Calculated properties

r2SCAN+rVV10 gives As2S4Sr (#9) an energy separation between the two highest valence bands of 0.13 eV.
r2SCAN+rVV10 predicts that BrCl3PdRb2 (#38) has an energy separation between the two highest valence bands of 0.09 eV.